Calculated properties

1. 1T-hafnium disulfide, nanosheet, 1-layer slab: r2SCAN+rVV10 ionization potential 6.7 eV
2. 4H-tin disulfide, nanosheet, 4-layer-thick film: PBE+D3 (remark: doubtful) ionization potential 6.8 eV [measured: SnS2 (P-3m1): ionisation energy 6.44 eV (single crystal, 300 K, slight surface contamination, possible band bending, XPS)]
3. HfSiC₂, (112̄0)-oriented film, roughly 10 angstroms thick, using the ordered phase's crystallographic axes: vdW-DF-cx ionization potential 3.5 eV
4. ZnO (F-43m), (110) surface, 11.3 Å film: GGA-PBEsol ionization potential 6.0 eV [measured: ZnO (P63mc): ionisation energy 7.82 eV (photothreshold)]
5. monoclinic InScO₃(100) (C2/m), 23.0 Å slab: GGA-PBEsol ionization potential 6.2 eV
6. orthorhombic Rb₂Se₃(110) (Cmc2₁), 12.5 Å slab: PBE+D3 ionization potential 3.6 eV
7. GeSiO4 (P-421m), (100) surface, 6.5 Å film: HSE06@PBE ionization potential 9.8 eV
8. tetragonal YSc₂InN₄(100) (I4̄m2), 4.6 Å slab: r²SCAN ionization potential 3.6 eV